First-principles data

compound & symmetry & case & method & remark & near-Fermi-level density of states (DOS, window half-width ≈ 0.4 eV) [states/eV per atom] \\
\hline
δ-hafnium nitride & - & Nᵢ× defect, supercell size: 32 atoms & PBE & - & 0.277 \\
TaMoN2 & P63/mmc & - & WC & - & 0.287 \\
Ir₂Zn₁₁ & I4̄3m & - & PBEsol & doubtful & 0.322 \\
GaAl₅As₆ & C2/m & - & PBE & - & 0.276 \\
tantalum disilicide & P3₂12 & V_Si× defect, supercell size: 27 atoms & PBEsol & - & 0.300 \\
HfZr₄ & P6̄m2 & V_Hf× defect, supercell size: 40 atoms & WC & - & 1.150 \\
CuAl₃ & C2/m & Ga_Al defect (next to 8 Al and 4 Cu), 5.56% Ga doping & r2SCAN & - & 0.324 \\
Nb4C3N2 & C2/m & - & r2SCAN & - & 0.203 \\
Au2In3Sb & R3m & Zn substituting for Au (next to 5 In and 3 Sb), 1 in 8 & PBEsol & - & 0.358 \\
PdNiSi₄ & R3̄m & Ni_Si× defect (10-fold site), supercell size: 24 atoms & PBEsol & - & 0.303 \\
hexagonal hafnium diboride & - & V_B× defect, supercell size: 24 atoms & PBEsol & - & 0.240 \\
Ir₄ZnAlB₄ & C2/m & Hᵢ× defect, supercell size: 30 atoms & PW91 & - & 0.212 \\
RhNi5Al6 & P4/mmm & Si substituting for Al (site 1 of 3), 8.33% Si & PBEsol & - & 0.382 \\
CuZnO₂ & P3m1 & Zn_Cu× defect (site 3 of 3), supercell size: 48 atoms & PBEsol & - & 0.675 \\
Hf₄CN₃ & Cmmm & - & r2SCAN & - & 0.258 \\
NbWO₄ & P4̄2₁m & - & r2SCAN & - & 0.340 \\
Sn₂Si₃CGe₄ & Imm2 & Al_Si defect (site 3 of 3), 1/9 substitution & PBE & - & 0.170 \\
LiPd₄AgAl₂ & R3̄m & - & vdW-DF-cx & - & 0.366 \\
WGeSi & I4mm & Al_Ge defect, 20% Al doping & r2SCAN & doubtful: the average over energy may be far from the value at the Fermi level itself, and can even change the other way & 0.211 \\
rock-salt indium nitride & Fm3̄m & - & PW91 & - & 0.022 \\
TiH & Fm-3m & neutral H interstitial, 54-atom cell & rSCAN & - & 0.723 \\
hcp iridium & - & Ni_Ir defect, 1/36 substitution & r2SCAN & - & 1.141 \\
Hf₃Zr₃C₂N₄ & Amm2 & - & PBE & doubtful & 0.242 \\
zinc silicon arsenide & R3m & Ag_Zn defect, 1/7 substitution & revPBE & - & 0.219 \\